First-principles data

gallium monophosphide, Mn incorporated on the Ga sublattice (Mn(Ga)), charge 0, spin 2, about C3v symmetry, nucleus: P with 3 Ga at 2.34 to 2.35 Å and 1 Mn at 2.40 Å, 2.4 Å from the atom with the most spin, mean of 3 alike
functional: DFT-HSE06
remark: the isotropic part lacks core polarization
isotropic ³¹P hyperfine coupling a: -4.72 MHz
axial ³¹P hyperfine coupling b (A∥ = a + 2b): -4.14 MHz